Simulation summary

[RPBE//rev-vdW-DF2] OH(ads) on PhEt/Mo(321) (PhEt coverage 1.2 nm⁻²), 1.67 nm² cell, PhEt: ethylbenzene (remark: the same calculation in rev-vdW-DF2 missed its lab check on clean surfaces; the clean surface's cell may differ in width): adsorption energy difference from the bare surface (positive if weaker) = 0.03 eV